Simulation summary

[transition-state theory on r2SCAN+rVV10 (no better than guessing on published processes)] clean Ru(0001) compared with amorphous HfO2 with an OH density of 6.7 nm⁻², initial uptake of (cyclopentadienyl)tris(dimethylamido)hafnium after the inhibitor trimethoxy(propyl)silane (100 Pa; a full layer wherever it stays), precursor at 10 Pa (remark: this method missed its lab check on sticking probabilities; first steps on ideal surfaces, not a film's selectivity; one patch of a glass that a learned potential made; this approach missed its lab check on selectivity; uptake on Ru(0001) may be too high): log10[uptake rate on Ru(0001) / uptake rate on HfO2] at 150 °C = 17.9